At the PBEsol level, the point defect Ni_Cu in V-Cu compound V3Cu2 (space group I4/mmm, tetragonal) (1/10 substitution) shows a ΔE_sub of -0.46 eV.
At the HSE06 level, In substituting for Al in Hf3Rh2Al3 (space group P-62m) (1 in 9) (remark: doubtful: it includes the strain energy of another functional's geometry) shows a ΔE_sub of 0.20 eV.
According to r2SCAN+D3(BJ), the point defect Co_Te in hexagonal gallium monotelluride (1/16 substitution) has a ΔE_sub of 3.77 eV.
According to LDA, the point defect Bi_Si in tribarium silicate (space group P-43m, cubic) (1/4 substitution) (remark: doubtful: it includes the strain energy of another functional's geometry) has a ΔE_sub of 7.95 eV.
According to PBEsol, the point defect Ti_Ag in chalcopyrite silver gallium ditelluride (1/8 substitution) has a ΔE_sub of 0.80 eV.
According to HSE06, the point defect Rb_Ba (14-fold site) in barium tin germanide Ba5SnGe2 (space group Fmmm, orthorhombic) (1/20 substitution) has a ΔE_sub of 0.94 eV.
At the r2SCAN+SOC level, the point defect Ca_Pd in pyrite-type palladium diselenide (1/16 substitution) (remark: doubtful: it includes the strain energy of another functional's geometry) shows a ΔE_sub of -2.73 eV.
At the HSE06 level, S substituting for O in La3AlO (space group Pm-3m) (1 in 8) (remark: doubtful: it includes the strain energy of another functional's geometry) shows a ΔE_sub of 2.92 eV.
At the PET-OMat-S (machine-learned potential) level, the point defect Cl_S in lautite (CuAsS) (space group Pnma, orthorhombic) (1/8 substitution) shows a ΔE_sub of 0.15 eV.
At the HSE06 level, the point defect In_Al in Zr3AlC2 MAX phase (space group P63/mmc, hexagonal) (1/6 substitution) shows a ΔE_sub of -0.23 eV.
According to r²SCAN, the point defect B_C (next to 5 Al) in aluminum zirconium carbide Al4Zr2C5 (space group R-3m, rhombohedral) (1/15 substitution) has a ΔE_sub of 2.49 eV.
At the PBEsol level, the point defect W_Sc in Mg-Sc-Al compound MgSc2Al9 (space group P4/mmm, tetragonal) (1/8 substitution) shows a ΔE_sub of 2.14 eV.
According to r2SCAN+D3(BJ)-ATM, the point defect Hf_Y in lanthanum yttrium lutetium oxide La2Y2Lu2O9 (space group P-3m1, trigonal) (1/6 substitution) has a ΔE_sub of 1.71 eV.
According to HSE06, Cl substituting for S in CsAcS2 (space group R-3m) (1 in 14) (remark: doubtful: it includes the strain energy of another functional's geometry) has a ΔE_sub of 0.75 eV.
According to r2SCAN+D4+SOC, the point defect As_S (next to 4 Cd) in Cd3ZnS2Te2 (space group Pm, monoclinic) (1/8 substitution) (remark: doubtful: it includes the strain energy of another functional's geometry) has a ΔE_sub of 2.23 eV.
According to MACE-MPA-0+D3(BJ) (machine-learned potential), the point defect Cl_S in HfSn3S2Se6 (space group P2/m, monoclinic) (1/4 substitution) has a ΔE_sub of -0.80 eV.
According to optB88-vdW, the point defect Pd_Ir in B2 IrAl (1/16 substitution) has a ΔE_sub of 0.45 eV.
According to optB88-vdW, Cd substituting for Ag in Ag3SO4F (space group P-43m) (1 in 12) (remark: doubtful: it includes the strain energy of another functional's geometry) has a ΔE_sub of -0.85 eV.
At the r²SCAN level, the point defect Bi_Te (next to 1 In and 2 Sc) in scandium indium telluride ScInTe3 (space group Cc, monoclinic) (1/18 substitution) (remark: doubtful: it includes the strain energy of another functional's geometry) shows a ΔE_sub of 1.99 eV.
According to PET-OMat-S (machine-learned potential), the point defect Ga_Pt in Ru-Pt compound Ru3Pt2 (space group I4/mmm, tetragonal) (1/10 substitution) has a ΔE_sub of -0.46 eV.
According to r²SCAN, the point defect Bi_Se (site 1 of 3) in Cu3SbSe4 (space group Pmn21, orthorhombic) (1/16 substitution) has a ΔE_sub of 1.18 eV.
According to PBEsol, the point defect In_Mg in Mg-Ag-Al compound MgAg4Al2 (space group R-3m, rhombohedral) (1/4 substitution) has a ΔE_sub of 0.86 eV.
According to AM05, the point defect Ge_Si (10-fold site) in cobalt gold silicide Co2AuSi4 (space group R-3m, rhombohedral) (1/16 substitution) (remark: doubtful: it includes the strain energy of another functional's geometry) has a ΔE_sub of 0.89 eV.
According to PBEsol, the point defect Mo_Ta in Ta2GaC MAX phase (space group P63/mmc, hexagonal) (1/16 substitution) has a ΔE_sub of 0.82 eV.